Computed values

With r2SCAN+rVV10, we obtain for ordered Hg0.4Zn0.6Se0.6Te0.4(11-20) surface (space group R3m, No. 160) (4.2 Å film) (remark: doubtful: it includes the strain energy of another functional's geometry) a surface energy of 0.28 J/m2.
With HSE, we obtain for Ru2Ni(001) surface (space group Cmcm, No. 63) (10.5 Å film) (remark: doubtful: it includes the strain energy of another functional's geometry) a surface energy of 2.53 J/m2.
Calculations on CdSbP(100) surface (space group C2, No. 5) (8.8 Å film) with MS0 (remark: doubtful: it includes the strain energy of another functional's geometry) yield a surface energy of 0.49 J/m2.
Calculations on FePt3Cu2(010) surface (space group Cmmm, No. 65) (11.7 Å film) with PET-OMat-S (machine-learned potential) yield a surface energy of 1.91 J/m2.
With GGA-PBEsol, we obtain for Ir2BiO6(11-20) surface (space group P-31m, No. 162) (5.3 Å film) (remark: not the ground state; doubtful) a surface energy of 1.22 J/m2.
Calculations on Zr2AgIn(110) surface (space group P4/mmm, No. 123) (4.4 Å film) with HISS (remark: doubtful: it includes the strain energy of another functional's geometry) yield a surface energy of 1.48 J/m2.
Calculations on ordered Mg0.25Zn0.75Se0.75Te0.25(11-20) surface (space group R3m, No. 160) (8.2 Å film) with r2SCAN+D3(BJ)-ATM+SOC (remark: doubtful: it includes the strain energy of another functional's geometry) yield a surface energy of 0.47 J/m2.
Calculations on the (010) surface of VAu (space group P21/m) (4.1 Å film) with GGA-PBEsol yield a surface energy of 1.74 J/m2.